DFT results

Compound & Space group & Case & Method & Remark & Result \\
\hline
rhombohedral VTiGe$_2$ & No. 166 & - & PET-MAD-S 1.6 (machine-learned potential) & without LO-TO splitting & highest phonon wavenumber at q = 0 (without LO–TO splitting) 311 1/cm \\
orthorhombic TaTi & No. 65 & -2.4% uniaxial strain along [100], other dimensions held & PET-OMAD-S (machine-learned potential) & - & min. optical phonon freq. at Γ (imag. as negative) 29.82 1/cm \\
NbPI & P-6m2 & - & rev-vdW-DF2 & - & lattice parameter along the a axis 3.716 Å; length of lattice vector c 12.63 Å; ρ$_{calc}$ 5.514 g/cm³; mean NN distance 2.649 Å \\
LiBiNF & R3m & - & PBE+D3(BJ) & without LO-TO splitting & highest phonon wavenumber at q = 0 (without LO–TO splitting) 492 1/cm \\